Task: estimate the HSE result for a S$_\text{N}$ center in YSi$_{3}$N$_{5}$ in P2$_{1}$2$_{1}$2$_{1}$, no. 19 (site 4a: 0.18 0.7 0.7).
Answer: transition level ε(+1/-1) measured from the VBM 3.95 eV and transition level ε(+1/-1) measured down from the CBM 1.19 eV

Q: What does r2SCAN with HSE06 band edges give for Ag vacancy in AgTaO3 in R-3c (in equilibrium with the phases into which the crystal would decompose) (remark: further charges may be stable)?
A: The formation energy at the VBM for charge state -1 is 1.63 eV.